First-principles data

Q: What does r2SCAN give for a vacancy of C next to a vacancy of Si in 4H-SiC (P63mc) (on the hexagonal site of Si and the quasi-cubic site of C, net spin 2 μB at charge 0 and 1 μB at charge -1, in a metastable form at charge -1) (remark: the spin is unsure; from an extrapolated curve; such barriers missed their lab check, and real ones can be far lower)?
A: The classical thermal barrier for electron capture from the 1D configuration-coordinate model, starting charge state 0 is 0.38 eV.

Q: What does HSE06 give for Os on Si's site in β-Si3N4 (P63/m) (net spin 1 μB at charge -5 and 0 μB at charge -6) (remark: an unsure charge correction; such barriers missed their lab check, and real ones can be far lower)?
A: The classical thermal barrier for electron capture from the 1D configuration-coordinate model, starting charge state -5 is 0.03 eV and the ΔE_b for e⁻ capture (Marcus), initial charge state -5 is 0.03 eV.